Calculated properties

When the reaction O-H* + O-Zr(OH)3* → (O)2Zr(OH)2* + H2O (condensation; following O-H* + ZrCl4 → O-ZrCl3* + HCl and then O-ZrCl3* + H2O → O-ZrCl2(OH)* + HCl and then O-ZrCl2(OH)* + H2O → O-ZrCl(OH)2* + HCl and then O-ZrCl(OH)2* + H2O → O-Zr(OH)3* + HCl; the grafted Zr is bonded to two O and one OH of the surface) on hydroxylated m-HfO$_2$($\bar{1}$11) (2.3 terminal OH nm⁻², 2.3 bridging OH nm⁻²) (1.31 nm² cell) is calculated with r2SCAN+rVV10 (remark: not checked against measurements), the activation energy barrier (E$_a$) is 0.90 eV, the reverse barrier height with respect to the products in their adsorbed state is 0.09 eV and the energetic span of the reaction path, desorption included (largest rise from any state to a later one) is 2.10 eV.

We ran ωB97M-V//r2SCAN+rVV10 on the ligand transfer O* + CF4 → O-CF3* + F*, which hands F to a top Si atom (originally bonded to 4 O) on a-SiO$_2$ with free OH at 1.4 per nm² (1.45 nm² cell) (remark: not checked against measurements; a lower path may exist; one patch of a glass that a learned potential made; the site is in a strained three-membered ring; the surface is metastable, as it has a lower form) and found that its ΔE‡ relative to the adsorbed state is 3.37 eV, its transition-state energy relative to the separated reactants is 3.06 eV, its reverse barrier is 4.08 eV and its maximum energy climb along the reaction path, from any state to a later one is 3.37 eV.

We ran r2SCAN+rVV10 on the etch step (*Ge)GeCl3 + Br(g) → *Ge• + GeBrCl3(g) (Br• breaking the last Ge-Ge back bond; once the site has reacted with 2 Cl2) on Ge(100)(2×1)-Cl, one Cl atop each dimer atom (1.28 nm² cell) (remark: this method missed its lab check on barriers; includes the strain of a crowded layer; semilocal DFT tends to lower or remove radicals' barriers) and found that its ΔE‡ relative to the adsorbed state is 0.45 eV and its energy barrier of the back reaction from the adsorbed products is 3.19 eV.

We ran HSE06-D3(BJ)//r2SCAN+rVV10 with a ωB97M-V cluster correction on the etch step (*Si)2SiCl2 + HCl(g) → (*Si)SiCl3 + *SiH (HCl breaking the Si-Si back bond; once the site has reacted with 1 Cl2) on Cl/Si$_{0.5}$Ge$_{0.5}$(100)-(2×1) at a coverage of one Cl on each dimer atom (at the Si that starts bonded to Cl at 2.04, Cl at 2.06, Si at 2.33 and Si at 2.33 Å, whose 2.33 Å bond breaks, 1.22 nm² cell) (remark: r2SCAN+rVV10 missed its lab check on barriers; includes the strain of a crowded layer; one random arrangement of the alloy) and found that its intrinsic activation barrier (referenced to the adsorbed reactants) is 2.12 eV, its transition-state energy relative to the separated reactants is 1.94 eV, its reverse barrier is 2.82 eV and its ΔE‡_overall (maximum of E$_j$ − E$_i$ with state j after state i) is 2.12 eV.

When the etch step (*Si)(*SiH)2SiH + I(g) → (*Si)(*SiH)2Si• + HI(g) (I• taking H) on Si(110) surface with each topmost Si atom bonded to one H atom (1.25 nm² cell) is calculated with HSE06-D3(BJ)//r2SCAN+rVV10 with a ωB97M-V cluster correction (remark: r2SCAN+rVV10 missed its lab check on barriers; a barrierless path may exist; no saddle was found; semilocal DFT tends to lower or remove radicals' barriers), the intrinsic activation barrier (referenced to the adsorbed reactants) is 0.55 eV.

When the reaction O-H* + WF6 → O-WF5* + HF (first ligand exchange) on β-phase Si$_3$N$_4$(0001) at coverages of 6.0 OH nm⁻² and 6.0 NH nm⁻² (1.50 nm² cell) is calculated with RPBE//r2SCAN+rVV10 (remark: r2SCAN+rVV10 missed its lab check on barriers; a lower path may exist; other bonds change too), the transition-state energy above the adsorbed reactants is 0.93 eV and the overall barrier for reaction and desorption, taken as the largest uphill energy difference from any earlier to any later state is 1.66 eV.

When the reaction SiH2Cl* + H* → SiH2* + HCl(g) (elimination from an adsorbed fragment; the group's Cl leaves with the other site's H) at two bonded surface atoms (Si-SiH2Cl and C-H) on otherwise H-terminated 4H-SiC(11$\bar{2}$0) (1.07 nm² cell) is calculated with r2SCAN+rVV10 (remark: not checked against measurements; the reference surface relaxed to a lower form), the reaction barrier is 3.65 eV and the back-reaction barrier from the surface-bound products is 0.78 eV.